* rearranged bare C54-TiSi₂(001) carrying 7.7 adsorbed I per nm², 1.57 nm² slab cell: r2SCAN+rVV10 (remark: a rebuilt layer, which a real surface needn't reach; from a provisional projection) average ICOHP per intact back bond to Si or Ti prior to modification, for surface Ti subsequently coordinated by 1 added I -1.88 eV, average ICOHP per intact back bond to Si or Ti on the modified surface, for surface Ti coordinated by 1 added I -1.58 eV